Computed values

| formula | symmetry | system | theory | remark | isotropic ¹⁷⁷Hf hyperfine coupling a [MHz] | axial ¹⁷⁷Hf hyperfine coupling b (A∥ = a + 2b) [MHz] |
|---|---|---|---|---|---|---|
| monoclinic HfO2 | P21/c | Al on Hf's site next to La on Hf's site, charge -1, spin 1/2, about C1 symmetry, nucleus: Hf with 7 O at 2.06 to 2.21 Å, 3.06 Å from the atom with the most spin | DD-PBE0 on HSE06 geometries | this charge is never the stable one; the isotropic part lacks core polarization | -9.34 | -0.43 |